DFT results

Task: estimate the r2SCAN meta-GGA result for Sc$_2$MnRh$_5$B$_2$ (space group #127).
Answer: mean interband ε2 from 800 to 2500 nm 30

Task: estimate the r2SCAN+rVV10 result for CsU$_2$S$_4$ (space group #10).
Answer: formation energy -1.79 eV/atom

Task: estimate the r2SCAN meta-GGA result for HfZrCS (space group #164).
Answer: colour CIELAB (L*) 73, colour CIELAB (a*) 2, colour CIELAB (b*) 6 and colour CIELAB (C*) 6

Task: estimate the r2SCAN meta-GGA result for CaNi5Ga2 (space group Immm).
Answer: electrons per atom (filled shells, Ni 3d) 8.9, band centre from the Fermi level (filled shells, Ni 3d) -1.70 eV, electrons per atom (filled shells, Ga 4s) 1.4, band centre from the Fermi level (filled shells, Ga 4s) -6.97 eV, electrons per atom (filled shells, Ga 4p) 2.6 and band centre from the Fermi level (filled shells, Ga 4p) -3.27 eV